compound & symmetry & functional & density of states within about 0.4 eV of the Fermi energy [states/eV per atom] \\
\hline
Mo1 N3 W2 & P3m1, #156 & rVV10+SOC & 0.683 \\